Computed values

gaseous Ir(OH), name: hydroxoiridium by PBE0-D3(BJ)//ωB97X-D3(BJ) (remark: not checked against measurements; a ground state's spin is unsure; not a one-electron transition, so may not be a spectrum's first strong band) → first VDE of the corresponding monoanion 1.40 eV
gaseous Hf(SiH3)(OMe)3, name: trimethoxo(silyl)hafnium by ωB97M-V//ωB97X-D3(BJ) (remark: not checked against measurements; the ion is at best metastable) → first VDE of the corresponding monoanion 0.91 eV
gaseous Ta(O)H(OiPr)2, name: hydridodiisopropoxooxotantalum by r2SCAN-D4//ωB97X-D3(BJ) (remark: not checked against measurements; the ion is at best metastable) → first VDE of the corresponding monoanion 0.85 eV
gaseous MoCp(allyl)(CO), name: (allyl)(carbonyl)(cyclopentadienyl)molybdenum by B2GP-PLYP-D3(BJ)//ωB97X-D3(BJ) (remark: not checked against measurements) → first VDE of the corresponding monoanion 1.79 eV
gaseous RuEt, name: ethylruthenium by PBE0-D3(BJ)//ωB97X-D3(BJ) (remark: not checked against measurements) → first VDE of the corresponding monoanion 0.60 eV
gaseous C2H5, name: ethyl radical by ωB97M-V//ωB97X-D3(BJ) (remark: not checked against measurements; more diffuse functions might bind the anion more; the ion is at best metastable) → first VDE of the corresponding monoanion 0.17 eV
gaseous IrCp(CO), name: carbonyl(cyclopentadienyl)iridium by B2GP-PLYP-D3(BJ)//ωB97X-D3(BJ) (remark: not checked against measurements) → first VDE of the corresponding monoanion 1.99 eV
gaseous SiN, name: silicon mononitride by B2GP-PLYP-D3(BJ)//ωB97X-D3(BJ) (remark: not checked against measurements; an electronic state is unsure) → first VDE of the corresponding monoanion 3.21 eV
gaseous c-Si5H10, name: cyclopentasilane by ωB97M-V//ωB97X-D3(BJ) (remark: not checked against measurements) → first VDE of the corresponding monoanion 0.56 eV
gaseous Y(MeCp), name: (methylcyclopentadienyl)yttrium by ωB97M-V//ωB97X-D3(BJ) (remark: not checked against measurements) → first VDE of the corresponding monoanion 0.28 eV
gaseous La(CF3)2, name: bis(trifluoromethyl)lanthanum by B2GP-PLYP-D3(BJ)//ωB97X-D3(BJ) (remark: not checked against measurements) → vertical electron detachment energy of the rearranged anion 1.48 eV
gaseous Ta(O)H, name: hydridooxotantalum by r2SCAN-D4//ωB97X-D3(BJ) (remark: not checked against measurements) → first VDE of the corresponding monoanion 1.24 eV
gaseous ZrCl(NH2)3, name: triamidochlorozirconium by ωB97M-V//ωB97X-D3(BJ) (remark: not checked against measurements; the ion is at best metastable) → first VDE of the corresponding monoanion 0.93 eV
gaseous MoSCl3, name: trichlorosulfidomolybdenum by B2GP-PLYP-D3(BJ)//ωB97X-D3(BJ) (remark: not checked against measurements; spin-contaminated) → first VDE of the corresponding monoanion 3.25 eV
gaseous ClO2F, name: fluorodioxochlorine by ωB97M-V//ωB97X-D3(BJ) (remark: not checked against measurements; spin-contaminated) → VDE (pronounced bond lengthening in the anion) 3.97 eV
gaseous VO2F, name: fluorodioxovanadium by B2GP-PLYP-D3(BJ)//ωB97X-D3(BJ) (remark: not checked against measurements; the double hybrid and the other functionals disagree) → first VDE of the corresponding monoanion 2.22 eV
gaseous ZnEt2(NHMe2), name: (dimethylamine)diethylzinc by PBE0-D3(BJ)//ωB97X-D3(BJ) (remark: not checked against measurements; the ion is at best metastable) → vertical detachment energy of the anion (weakly bound fragments) 0.31 eV
gaseous W(PH3), name: (phosphine)tungsten by ωB97M-V//ωB97X-D3(BJ) (remark: not checked against measurements) → vertical electron detachment energy of the rearranged anion 1.45 eV
gaseous MoCpMe(CO), name: carbonyl(cyclopentadienyl)(methyl)molybdenum by B2GP-PLYP-D3(BJ)//ωB97X-D3(BJ) (remark: not checked against measurements) → first VDE of the corresponding monoanion 1.73 eV
gaseous ZrCl2I, name: dichloroiodozirconium by PBE0-D3(BJ)//ωB97X-D3(BJ) (remark: not checked against measurements; a ground state's spin is unsure; probably a little low, as the bonds to iodine come out too short) → first VDE of the corresponding monoanion 1.80 eV
gaseous Co(OMe), name: methoxocobalt by CCSD(T)//ωB97X-D3(BJ) (remark: not checked against measurements) → first VDE of the corresponding monoanion 1.47 eV
gaseous ZnEt2(OMe2), name: (dimethyl ether)diethylzinc by B2GP-PLYP-D3(BJ)//ωB97X-D3(BJ) (remark: not checked against measurements; more diffuse functions might bind the anion more; the ion is at best metastable) → vertical detachment energy of the anion (weakly bound fragments) 0.21 eV
gaseous nBu, name: butyl radical by PBE0-D3(BJ)//ωB97X-D3(BJ) (remark: not checked against measurements; the ion is at best metastable) → first VDE of the corresponding monoanion 0.28 eV
gaseous WS3, name: tungsten trisulfide by r2SCAN-D4//ωB97X-D3(BJ) (remark: not checked against measurements; lacks the spin-orbit correction) → first VDE of the corresponding monoanion 4.08 eV
gaseous AlF3(OMe2), name: (dimethyl ether)trifluoroaluminium by B2GP-PLYP-D3(BJ)//ωB97X-D3(BJ) (remark: not checked against measurements; the ion is at best metastable) → vertical detachment energy of the anion (weakly bound fragments) 2.41 eV
gaseous HfCl(OEt), name: chloro(ethoxo)hafnium by ωB97M-V//ωB97X-D3(BJ) (remark: not checked against measurements) → first VDE of the corresponding monoanion 0.80 eV
gaseous CF2=CFCH=CH2, name: 1,1,2-trifluoro-1,3-butadiene by B2GP-PLYP-D3(BJ)//ωB97X-D3(BJ) (remark: not checked against measurements) → first VDE of the corresponding monoanion 1.04 eV
gaseous RhCl(CO), name: carbonylchlororhodium by B2GP-PLYP-D3(BJ)//ωB97X-D3(BJ) (remark: not checked against measurements) → first VDE of the corresponding monoanion 3.20 eV
gaseous NiCl2(cod), name: dichloro(1,5-cyclooctadiene)nickel by ωB97M-V//ωB97X-D3(BJ) (remark: not checked against measurements; the double hybrid and the other functionals disagree) → first VDE of the corresponding monoanion 2.64 eV
gaseous InOF, name: fluorooxoindium by ωB97M-V//ωB97X-D3(BJ) (remark: not checked against measurements; spin-contaminated) → first VDE of the corresponding monoanion 3.07 eV
gaseous CH2C≡CH, name: propargyl radical by B2GP-PLYP-D3(BJ)//ωB97X-D3(BJ) (remark: not checked against measurements; spin-contaminated) → first VDE of the corresponding monoanion 1.49 eV
gaseous ZrCp, name: (cyclopentadienyl)zirconium by ωB97M-V//ωB97X-D3(BJ) (remark: not checked against measurements; spin-contaminated) → first VDE of the corresponding monoanion 0.63 eV